{"formula": "gold", "sg": "Fm3̄m", "case": "carbon interstitial at an intrinsic-type stacking fault with (111) fault plane", "xc": "PBEsol on rescaled r2SCAN geometries (VASP)", "remark": "not checked against measurements", "defect–fault interaction energy at the energetically preferred fault site, negative if attractive [eV]": -0.404}
{"formula": "gaseous CuCl(C2H4)", "case": "name: chloro(ethylene)copper", "xc": "binary-encounter-Bethe (BEB) theory on Hartree-Fock orbitals with an ωB97M-V threshold", "remark": "not checked against measurements; Hartree-Fock's electronic state may differ from DFT's", "Maxwell-averaged electron ionisation rate coefficient ⟨σv⟩ at Te = 2 eV [m³/s]": 3.6e-16, "Maxwell-averaged electron ionisation rate coefficient ⟨σv⟩ at Te = 3 eV [m³/s]": 2.6e-15, "Maxwell-averaged electron ionisation rate coefficient ⟨σv⟩ at Te = 5 eV [m³/s]": 1.5e-14, "Maxwell-averaged electron ionisation rate coefficient ⟨σv⟩ at Te = 10 eV [m³/s]": 7.4e-14}
{"formula": "gas-phase reaction InMe2(StBu) → InMe2(SH) + Me2C=CH2", "xc": "PBE0-D3(BJ)", "absolute value of the TS imaginary frequency [cm^-1]": 674, "RTS(C-H) for bond breaking [angstrom]": 1.211, "RTS(S-C) for bond breaking [angstrom]": 2.825, "length of the incipient S-H bond at the first-order saddle point [angstrom]": 1.879}
{"formula": "non-crystalline In–Ga–Zn oxide with [In]:[Ga]:[Zn] = 5:1:6", "case": "O atom (bonded to 3 In and 1 Zn; 2.61 Å from the defect) at an O vacancy holding one H (charge -1; as H on metal; the missing O was bonded to 2 In and 2 Zn; nearest metals In at 1.6 Å, In at 1.9 Å, In at 2.5 Å, Zn at 2.5 Å and Zn at 2.8 Å)", "xc": "r²SCAN", "remark": "not checked against measurements; a learned potential made the glass; it may ionize in a larger cell; metals trap two of the electrons, and in HSE06 such forms are almost never as stable as charge +1; includes a lasting rearrangement of the glass; without the cell's charged background, about 0.2 eV higher per unit of positive charge; with the core hole its sign may differ", "initial-state oxygen 1s core-electron binding energy minus its mean value in the film without defects [eV]": 0.26, "O 1s binding energy shift in the initial-state approximation, relative to the same atom without the defect [eV]": 0.24}
{"formula": "WO2 adsorbed on Si-terminated tetragonal WSi2(112)", "xc": "r2SCAN+rVV10//rev-vdW-DF2", "remark": "the same calculation in rev-vdW-DF2 missed its lab check on binding energies; the surface itself rearranges", "ΔG_ads (harmonic approximation, 200 °C, 10 Pa) [eV]": -5.04, "ΔG_ads (harmonic approximation, 300 °C, 10 Pa) [eV]": -4.76, "ΔG_ads (harmonic approximation, 400 °C, 10 Pa) [eV]": -4.48}
{"formula": "β-trisilicon tetranitride", "case": "H-Al pair (Hᵢ–Al_Si), charge 0, C1 symmetry, atom: the defect's H, with 1 N as neighbours", "xc": "r²SCAN", "H···A distance (A = nearest acceptor faced by N–H, here N) [angstrom]": 1.68, "nitrogen–nitrogen distance from the donor to the closest acceptor that its N–H bond points towards [angstrom]": 2.74, "N-H···N angle to the nearest acceptor that the N-H bond points toward [°]": 177}
{"formula": "Bi₅La₃Ti", "sg": "P6₃/mcm", "case": "r2SCAN structure", "xc": "LAK + Boltzmann transport with a constant mean free path", "remark": "the same calculation in r2SCAN missed its lab check; without dispersion, so weakly bound layers or chains may lie too far apart; the mean Hall coefficient's sign depends on the scattering that is assumed; so anisotropic that a polycrystal's value can lie far from the mean", "weak-field ordinary Hall coefficient at 295 K with the magnetic field along the a axis [×10⁻¹⁰ m³/C]": 7.31, "low-field ordinary Hall coefficient RH at 295 K for B ∥ c [×10⁻¹⁰ m³/C]": -25.3, "ordinary Hall effect (OHE) coefficient averaged over orientations at 295 K (weak field, negative for electrons) [×10⁻¹⁰ m³/C]": -3.56}
{"formula": "gaseous TeEt2", "case": "name: diethyltellurium", "xc": "ωB97X-D3(BJ)", "distance from central Te to ligand C [angstrom]": 2.131, "carbon–tellurium–carbon angle [°]": 96}
{"formula": "cyclo[CH(SiCl₂)CHCHCHCH]* → Cp(ads) + SiCl₂* on the Si-terminated (111) surface of NiSi₂", "xc": "optB88-vdW//rev-vdW-DF2", "remark": "the same calculation in rev-vdW-DF2 missed its lab check; a much lower path may exist", "activation barrier relative to the adsorbed reactant [eV]": 1.52}
{"formula": "Cu substituting for Al at the Σ5 (210)[001] symmetric tilt grain boundary in L12 Al3Sc", "case": "one solute atom per 1.12 nm²", "xc": "r²SCAN", "remark": "not checked against measurements", "Rice-Wang change in work of separation per solute atom, solute at its most stable site on either fracture surface (negative if embrittling) [eV]": 0.68, "Δ(2γ_int), solute at its most stable site on either fracture surface [J m⁻²]": 0.10, "E(solute at its most stable site on either fracture surface) − E(solute substituted in bulk Al₃Sc) [eV]": 0.05}
{"formula": "Ru(dmbd)(CO)2 adsorbed on Ru(10-11)", "case": "dmbd: 2,3-dimethylbutadiene", "xc": "optB88-vdW//rev-vdW-DF2", "remark": "the same calculation in rev-vdW-DF2 missed its lab check", "ΔEf [Ru(s), CH₄(g), H₂O(g), H₂(g) reference] [eV]": 5.54}
{"formula": "aqueous equilibrium [La(H2O)9]³⁺ ⇌ [La(OH)(H2O)7]²⁺ + H2O + H⁺", "xc": "ωB97M-V/SMD//B3LYP-D4 with 12 explicit outer waters", "remark": "this method missed its lab check; the method's mean absolute error on like measurements is 1.6 log units", "dissociation constant (pKa, 25 °C)": 9.9, "ΔG°_rxn(25 °C) [kJ/mol]": 56.8}
{"formula": "Si(110) with H termination away from the reaction site", "case": "reaction CH3* + H* → CH4(g) (recombinative desorption) at two bonded surface atoms (Ge-CH3 and Ge-H), 1.25 nm² cell", "xc": "HSE06-D3(BJ)//r2SCAN+rVV10 with a ωB97M-V cluster correction", "remark": "r2SCAN+rVV10 missed its lab check on barriers", "activation energy relative to the initial point of the path [eV]": 2.91, "activation energy of the reverse reaction starting from the adsorbed products [eV]": 1.90}
{"formula": "gas-phase DEA reaction TiOBr + e⁻ → TiO + Br⁻", "xc": "PBE0-D3(BJ)//ωB97X-D3(BJ)", "remark": "not checked against measurements", "thermodynamic energy threshold E_thr at 0 K [eV]": 0.67}
{"formula": "magnesium-doped Hf₀.₅Zr₀.₅O₂ in the polar Pca2_1 phase, Mg on 3.12% of cation sites with compensating V_O on 1.56% of O sites", "case": "(111) film at -2% biaxial strain, one quasi-random Zr16Hf15MgO63 cell, lowest unconstrained path found for polarization reversal in 32 formula units", "xc": "DFT-LDA", "remark": "not checked against measurements", "polarization reversal barrier [meV per formula unit]": 27.6}
{"formula": "the gas-phase dissociative ionization e⁻ + AsH2I → AsHI + H⁺ + 2 e⁻", "xc": "CCSD(T)//ωB97X-D3(BJ)", "remark": "not checked against measurements", "thermodynamic energy threshold E_thr at 0 K [eV]": 16.52}
{"formula": "gas-phase reaction [Ca(OEt)2]2 → 2 Ca(OEt)2", "xc": "PBE0-D3(BJ)", "remark": "not checked against measurements", "298 K dissociation enthalpy [kJ/mol]": 240.6, "entropy change of the reaction at 298 K and 1 bar [J/(mol K)]": 217}
{"formula": "free pair of neutral fluorine and lanthanum atoms", "case": "lowest electronic state found, head-on collision, by centre-of-mass energy", "xc": "scalar-relativistic MP2", "remark": "not checked against measurements", "distance of closest approach at 1000 eV [angstrom]": 0.492}
{"formula": "gas-phase reaction W(OEt)5 → WH(OEt)4 + MeCHO", "xc": "transition-state theory on ωB97M-V//PBE0-D3(BJ)", "remark": "not checked against measurements; the saddle lies below the separated products", "log10(k∞/s⁻¹) at 200 °C": -5.3, "log10(k∞/s⁻¹) at 300 °C": -2.0, "log10(k∞/s⁻¹) at 400 °C": 0.2}
{"formula": "gaseous Si(vinyl)F2", "case": "name: difluoro(vinyl)silicon", "xc": "PBE0-D3(BJ)//ωB97X-D3(BJ)", "remark": "not checked against measurements", "first vertical ionization energy [eV]": 8.82, "adiabatic IE [eV]": 7.52, "vertical electron affinity EA_v [eV]": 0.99, "adiabatic EA [eV]": 1.64, "E(neutral) − E(anion) at the anion's equilibrium geometry [eV]": 2.31}
{"formula": "pristine Cu(111)", "case": "NH3 adsorbed on a full inhibitor layer of acetic acid (bound by AcOH → C2H3O2* + ½ H2; 6.7 per nm²), 1.48 nm² cell", "xc": "r2SCAN+rVV10", "remark": "this method missed its lab check on layers' densities and losses; includes a rearrangement of the surface", "ΔE_ads for the molecularly adsorbed state (negative = stable) [eV]": -0.54}
{"formula": "otherwise Cl-covered Si(001)-2×1", "case": "reaction GeH3Cl(g) → GeH3* + Cl* (dissociative adsorption) at the two atoms of one dimer (bare Si and bare Si), 2.36 nm² cell", "xc": "r2SCAN+rVV10", "remark": "this method missed its lab check on barriers", "reaction barrier with respect to the adsorbed initial state [eV]": 0.15, "saddle-point energy relative to the reactant asymptote [eV]": -0.73, "backward energy barrier [eV]": 2.10}
{"formula": "orthorhombic germanium(II) selenide", "case": "N in an interstitial position (Nᵢ)", "xc": "HSE", "d_min(N–Ge), q = +1 [angstrom]": 1.87, "d_min(N–Se), q = -1 [angstrom]": 1.87, "d_min(N–Ge), q = -3 [angstrom]": 1.86}
{"formula": "bare m-HfO₂(1̄11) surface", "case": "ordered monolayer of the amine C6H7N (R-NH2 → RNH2*, R = phenyl), 4.58 molecules per nm², 2 per cell", "xc": "optB88-vdW on rev-vdW-DF2 geometries", "remark": "not checked against measurements; protons moved, so the layer isn't quite the equation's product", "reaction energy per molecule relative to the uncoated surface and gas-phase molecules (negative = favorable) [eV]": -1.40}
{"formula": "fluorinated bixbyite In2O3(111), with 3.4 F per nm²", "case": "reaction In* + 3 F* + 2 HBr(g) → In vacancy + InFBr2(g) + 2 HF(g) at a top In atom (originally bonded to 3 O and 3 F), 1.78 nm² cell", "xc": "HSE06-D3(BJ)//r2SCAN+rVV10", "remark": "r2SCAN+rVV10 missed its lab check on which materials etch", "energy change of the overall reaction per etched atom [eV]": 4.26}
{"formula": "ruthenium interstitial in amorphous Ga₂O₃", "case": "charge +3, mean over cells", "xc": "r²SCAN", "remark": "a learned potential made the glass; a saddle is unconfirmed", "Bader charge of Ru at the highest-energy point of the migration path [e]": 1.36, "total magnetic moment at the transition state of migration [Bohr magnetons]": 1, "dNN(Ru) at the migration transition state [angstrom]": 1.91, "strain energy of the amorphous host at the migration saddle point [eV]": 7.11}
{"formula": "SnS-type monolayer SnS", "case": "at -2% biaxial strain, relaxed from a polar start", "xc": "GGA-PBEsol", "remark": "not checked against measurements; it has no polar well", "lattice parameter in the armchair direction [angstrom]": 4.006, "lattice constant along the zigzag direction [angstrom]": 3.964, "thickness between the outermost atomic planes [angstrom]": 2.99, "polar shift of the metal sublattice along the armchair direction [angstrom]": 0.003, "normal component of the 2D stress tensor along armchair (tension-positive convention) [N/m]": -0.79, "σ_zigzag (2D, tension positive) [N/m]": -1.05}
{"formula": "boron nitride", "sg": "F4̄3m", "case": "Sb replacing N at the coherent twin interface with (111) twin plane, a rotation twin, charge 0", "xc": "r²SCAN", "QTAIM charge of Sb in the site adjacent to the fault plane [e]": 0.52, "distance between antimony and its closest atom, for Sb on the site nearest the fault plane [angstrom]": 1.926, "Q_Bader(Sb), far from the fault [e]": 0.54, "shortest interatomic distance to Sb at a site far from the fault [angstrom]": 1.923, "relaxation volume at a bulk-like site far from the fault plane [Å3]": 20.2}
{"formula": "surface of dried amorphous SiO₂, with exposed Si atoms under strain and 1.4 free OH per square nanometre", "case": "surface Si atom (bonded to 3 O, and to N of the adsorbate; 1.4 Å below the adsorbate-free surface's top heavy atom) beside reacted SiH(NMe2)3 (split into C4H13N2Si (on O) and C2H6N (on Si)), coverage 0.69 per nm²", "xc": "r2SCAN on r2SCAN+rVV10 geometries", "remark": "one small patch, and a learned potential made the glass; the surface is metastable, as it has a lower form; other products may be lower", "ground-state q_Bader(Si) [e]": 3.20, "final-state partial charge on Si from Bader analysis, including the charge of the core hole [e]": 3.39}
{"formula": "3C-SiC", "sg": "F-43m", "case": "Fe on Si's site, neutral, 1e20 defects/cm³", "xc": "PBEsol (partly with r2SCAN force constants) + T-matrix and Boltzmann transport", "remark": "the same calculation in r2SCAN missed its lab check; may not be converged in the phonon mesh; from a small supercell, whose images affect the defect strongly", "LTC at room temperature with a 20 nm boundary MFP [W/m-K]": 30.0, "LTC at room temperature with a 100 nm boundary MFP [W/m-K]": 68.2, "LTC at room temperature with a 1000 nm boundary MFP [W/m-K]": 131}
{"formula": "rock salt-type AlN:Mg,Si (12.5% Mg, 12.5% Si, relative to all cations)", "case": "stress-free, one quasi-random Al36Mg6Si6N48 cell", "xc": "r2SCAN+rVV10", "remark": "the same calculation in HSE06 missed its lab check", "computed energy band gap (counting any defect levels) [eV]": 4.4}
{"formula": "amorphous In-Zn oxide (In:Zn = 1:1)", "case": "13 O atoms (those within 4 Å of the defect) at an O vacancy (charge 0; the missing O was bonded to 1 In and 3 Zn; nearest metals In at 1.5 Å, Zn at 1.7 Å, Zn at 2.4 Å, Zn at 2.4 Å and In at 3.4 Å)", "xc": "r²SCAN", "remark": "not checked against measurements; a learned potential made the glass", "mean O 1s binding energy shift in the initial-state approximation, relative to the same atoms without the defect [eV]": 0.07}